Computed values

Task: estimate the hybrid DFT (HSE06) result for Sr6ZrO8 (Fm-3m).
Answer: κ_lat (a axis, 600 K, HSE06 BTE) 2.34 W m⁻¹ K⁻¹, lattice contribution to the thermal conductivity along b at 600 K (Boltzmann transport, HSE06 hybrid functional) 2.34 W m⁻¹ K⁻¹, lattice thermal conductivity along the c axis at 600 K (BTE, HSE06) 2.34 W m⁻¹ K⁻¹, phonon mean-free-path at a normalised accumulated thermal conductivity of 0.5 at 600 K (Peierls–Boltzmann equation, HSE06) 17.0 nm, mean phonon thermal conductivity κph at 600 K for isotopically pure material (Boltzmann transport, HSE06) 2.34 W m⁻¹ K⁻¹ and 4-phonon scattering normalised by total scattering for heat-transporting modes at 600 K (phonon Boltzmann equation, HSE06 hybrid DFT) 11.9 %